* Ca3In in Fm-3m, +1% biaxial strain in the (001) plane: SCAN electronic density of states near the Fermi level (within about 0.2 eV) 0.687 states/eV per atom, average Fermi velocity 4.298 10⁵ m/s